r2SCAN meta-GGA run on H-doped Σ5 (001) twist grain boundary of fcc Rh, interstitially segregated, 2.77 solute atoms per square nanometre finished: shortest hydrogen-rhodium distance = 1.78 Å, Bader charge on the hydrogen solute = -0.12 e, increase in normal expansion over the pure, solute-free grain boundary = 0.04 Å